Ta3NbIrPt3 [Pmm2], no spin; GGA-PBE; G-modulus 68 GPa; E 186 GPa
InSnGeTe [R-3m]; r2SCAN+rVV10; E_f -0.21 eV/atom
WO(PO₄) [Pnma]; r²SCAN (remark: the magnetic order is undecided); maximum atomic magnetic moment μ_max 0.43 μ_B; magnetisation μ_0M 0.12 T; absolute value of the spin polarization at E_F 97 %; E(lowest non-FM order) − E(FM) 3 meV per magnetic atom
CsScBr₄ [I4₁/a]; GGA-PBE; calculated E_g 3.80 eV
RbVF₃ [P6₃/mmc]; r2SCAN+U; maximum atomic magnetic moment μ_max 2.20 μ_B; magnetisation μ_0M 0.00 T; E(lowest non-FM order) − E(FM) -132 meV per magnetic atom
Mn6FeGaSi2 [I4/m]; r²SCAN; maximum atomic magnetic moment μ_max 3.38 μ_B; magnetisation μ_0M 0.40 T; absolute value of the spin polarization at E_F 58 %; E(lowest non-FM order) − E(FM) -131 meV per magnetic atom
Au3AsSe3 [R3c]; r²SCAN; high-frequency dielectric constant ε_∞ (r2SCAN) 10.51
SiH3 [P21/c]; r2SCAN+D3; ρ_calc 0.99 g/cc; energy above the lowest-energy combination of other phases 25 meV atom⁻¹
EuSb2O4Br [P4/mmm]; r²SCAN; V/N 16.6 Å³ per atom
CsAg3Se2 [C2/m]; r2SCAN+rVV10; V/N 25.7 Å³ per atom
Ta2BAs [P63/mmc]; GGA-PBE; bulk modulus B_0 204 GPa
RbPtCrF6 [F-43m]; r²SCAN; V/N 15.6 Å³ per atom
double perovskite Ca₂MnWO₆; r2SCAN+U; V/N 12.0 Å³ per atom
K2Ti4F13 [Fmmm]; r2SCAN+U; ρ_calc 3.26 g/cc; energy above the lowest-energy combination of other phases 56 meV atom⁻¹; electronic DOS g(E_F) 0.14 per eV per atom
BaHgO₂ [C2/m]; r2SCANh; calculated E_g 3.79 eV
Mg₂SiS₄ [I4̄2m]; r²SCAN; ρ_calc 2.08 g/cc; energy above the lowest-energy combination of other phases 53 meV atom⁻¹; cohesive energy of the solid 4.12 eV/atom
CuFeO(AsO4) [C2/c]; r²SCAN; calculated smallest direct gap 1.40 eV
BaPtGe₃ [I4mm]; GGA-PBE; E_f -0.65 eV/atom
Li2Mn2OS2 [I4/mmm]; r²SCAN; maximum altermagnetic spin splitting 1.40 eV; average AM spin splitting 0.580 eV; energy of the lowest non-altermagnetic order relative to the lowest altermagnetic order 0.7 meV per magnetic atom
RbMo3O9 [C2/m]; r2SCAN+rVV10; ρ_calc 4.79 g/cc; energy above the lowest-energy combination of other phases 5 meV atom⁻¹; cohesive energy of the solid 5.61 eV/atom
Tl2PdCl4 [P4/mmm]; r2SCAN+rVV10; ρ_calc 5.26 g/cc; energy above the lowest-energy combination of other phases 11 meV atom⁻¹; cohesive energy of the solid 3.07 eV/atom
Cs₃Bi [Fm3̄m]; HSE; calculated smallest direct gap 1.12 eV; ρ_calc 4.84 g/cc [measured: density = 4.92 g/cm³ (β)]
SrCuScSe3 [Cmcm]; HSE; calculated E_g 1.57 eV
Li₈GeO₆ [R3̄]; r²SCAN; ρ_calc 3.12 g/cc; cohesive energy of the solid 4.26 eV/atom